Simulation summary

PBE predicts that Pb2TiSnO6 in I4mm, tetragonal (remark: doubtful: it includes the strain energy of another functional's geometry) has an energy of formation of -1.86 eV/atom.